Within DFT-PBEsol, K2GeH6 [P-3m1] is found to have an electron effective mass of 0.39 m₀.
Within DFT-PBEsol, Ca3Al3Si2NbO14 [P321] (remark: doubtful) is found to have an electron effective mass of 2.53 m₀.
Within DFT-PBEsol, Mg2Cd4ZnTe7 [R3m] is found to have an electron effective mass of 0.09 m₀.
Within DFT-r2SCAN, Ba2AuAlO4 [P4/mmm] (remark: doubtful) is found to have an electron effective mass of 1.00 m₀.
La4SeS3Cl4 [Pm] was studied in DFT-r2SCAN, where its electron effective mass equals 0.84 m₀.
Within DFT-r2SCAN, ZrPtGe [F-43m] is found to have an electron effective mass of 1.10 m₀.
Within DFT-r2SCAN, MgCd3SeTe3 [Pm] is found to have an electron effective mass of 0.13 m₀.
Within DFT-r2SCAN, La2C2N4IBr [Pm] is found to have an electron effective mass of 1.86 m₀.
NaBaAgPbSe4 [I-4] was studied in TM, where its electron effective mass equals 0.28 m₀.
Sr2ScBiO6 [I4/m] was studied in TASK, where its electron effective mass equals 0.52 m₀.
Ba2OPo [P4/nmm] was studied in DFT (LDA), where its electron effective mass equals 0.28 m₀.
Mg4CdZnS6 [P2/m] was studied in DFT-r2SCAN, where its electron effective mass equals 0.33 m₀.